Task: estimate the DFT (PBEsol) result for a two-dimensional (2D) nanosheet of ZrSeTe.
Answer: WF 5.0 eV

Task: estimate the PBE+D3(BJ) result for a two-dimensional (2D) nanosheet of SnSeTe (bilayer, 0° twist, Te atop Se) (remark: doubtful).
Answer: WF 5.3 eV

Q: What does DFT-LDA give for a two-dimensional (2D) nanosheet of tantalum disulphide (TaS$_{2}$) (parallel-stacked bilayer with S in the hollow position)?
A: The WF is 6.2 eV.

Task: estimate the PBE+D3(BJ) result for a sheet of ZrTe2.
Answer: WF 4.8 eV

Task: estimate the r²SCAN+D3(BJ) result for a two-dimensional (2D) nanosheet of InBiPBr (bilayer, 180° twist, Bi on top of Br) (remark: doubtful).
Answer: WF 5.0 eV

Q: What does DFT-LDA give for a sheet of TlGaSeTe (remark: doubtful)?
A: The WF is 4.7 eV.

Q: What does DFT-LDA give for a sheet of ZnIn2S4 (two layers, turned 180°, S over Zn) (remark: doubtful)?
A: The WF is 7.1 eV.

Task: estimate the DFT-LDA result for a two-dimensional (2D) nanosheet of HfSTe (bilayer, 180° twist, S on top of Hf) (remark: doubtful).
Answer: WF 4.9 eV